Formula	Symmetry	Case	Method	Result
ordered Sb2Se0.5S0.5	Pc	keeping the Bi4SeS lattice	GGA-PBEsol	mean distance to the nearest neighbour 2.664 Å; mean distance from the Sb site to its first shell of neighbours 3.174 Å
ordered InAs0.75Sb0.25	Cm	biaxially strained by +2% in the (001) plane, cell otherwise fixed	GGA-PBEsol	mean distance to the nearest neighbour 2.693 Å; shortest distance from As to its first shell of neighbours 2.663 Å; longest distance from As to its first shell of neighbours 2.726 Å
TiCoF6	Fm-3m	keeping the CoZrF6 lattice	r²SCAN	mean distance to the nearest neighbour 1.935 Å; mean distance from the Ti site to its 6 nearest neighbours 1.910 Å
PtCoTi2Zr2	C2/m	biaxially strained by +2% in the (100) plane, cell otherwise fixed	GGA-PBEsol	mean distance to the nearest neighbour 2.691 Å; shortest distance from Co to its first shell of neighbours 2.567 Å; longest distance from Co to its first shell of neighbours 2.689 Å
HfSiO4	P-421m	keeping the HfTiO4 lattice	GGA-PBE	mean distance to the nearest neighbour 1.876 Å; mean distance from the Si site to its 6 nearest neighbours 1.923 Å
ordered Sn0.25Si0.75	P3m1	keeping the GeSi3 lattice	DFT-LDA	mean distance to the nearest neighbour 2.314 Å; mean distance from the Sn site to its 4 nearest neighbours 2.437 Å
NiMoP2	P-3m1	keeping the CrNiP2 lattice	GGA-PBEsol	mean distance to the nearest neighbour 2.247 Å; mean distance from the Mo site to its 6 nearest neighbours 2.413 Å
Al2GaIn5N8	Cm	biaxially strained by -3.6% in the (001) plane, cell otherwise fixed	r²SCAN	mean distance to the nearest neighbour 1.956 Å; shortest distance from In to its first shell of neighbours 2.057 Å; longest distance from In to its first shell of neighbours 2.171 Å